Calculated properties

We ran r2SCAN ΔSCF on r2SCAN+rVV10 geometries on a surface Co atom (bonded to 7 Si, and to Ni of the adsorbate; 0.5 Å below the adsorbate-free surface's top heavy atom) beside intact adsorbed NiCp2 on CoSi2(111) (bare, Si-Co-Si termination) (adsorbed at a surface density of 0.91 × 10¹⁴ per cm²) (remark: its lab check passed, but had no case like this; partly dissociated, with a bond stretched by over 18%; its calibration, in a metal, may not carry over) and found that its BE(Co 2p3/2) relative to the Fermi edge with single-line experimental calibration is 778.28 eV.
When a surface Co atom (bonded to 9 Co, and to I of the adsorbate; level with the adsorbate-free surface's top heavy atom; one of 7 alike) beside intact adsorbed HfI4 on clean Co(0001) (adsorbed at a surface density of 1.19 × 10¹⁴ per cm²) is calculated with RPBE ΔSCF on r2SCAN+rVV10 geometries (remark: its lab check passed, but had no case like this; its calibration, in a metal, may not carry over; about the mean of a spin-split line), the BE(Co 2p3/2) relative to the Fermi edge with single-line experimental calibration is 778.07 eV.